[r2SCAN + SOC] silver tetrachloropalladate (Cmce), hole carriers (remark: The undoped crystal's own electrons and holes change the coefficient by 10 μV/K or more up to 10¹⁸ per cm³ at 900 K, and the second set's often at heavier doping and lower temperature too. Those values hang on the gap, and on giving electrons and holes the same relaxation time. r2SCAN usually makes a gap too narrow. HSE06 gives these bands a gap of 2.32 eV): Seebeck coefficient at 300 K (doping 1e+18 per cm³) = 575 μV/K, Seebeck coefficient at 300 K (doping 1e+19 per cm³) = 380 μV/K, Seebeck coefficient at 300 K (doping 1e+20 per cm³) = 206 μV/K, Seebeck coefficient at 300 K (doping 1e+21 per cm³) = 92 μV/K